{"compound": "Cu2SiSe3", "space_group": "Cmc2_1", "method": "r²SCAN", "magnetic moment [μB per atom]": 0.0}
{"compound": "Ti2Ge2N", "space_group": "R-3m", "method": "r²SCAN", "magnetic moment [μB per atom]": 0.0}
{"compound": "InGaN2", "space_group": "C222", "method": "the study of doping limits (r²SCAN, against HSE06's band edges)", "p-type pinning energy relative to the VBM [eV]": 0.34}
{"compound": "TiGeSi(010) surface", "space_group": "Cmcm", "method": "r²SCAN", "remark": "on (010), O next to Ge, H to Ge and Ti", "dissociative adsorption barrier of gas-phase H2O (r2SCAN) [eV]": 0.88, "kinetic barrier to dissociation of surface-bound H2O with the r2SCAN meta-GGA [eV]": 1.17, "energy of the H2O dissociation transition state with the r2SCAN functional [eV]": 0.88}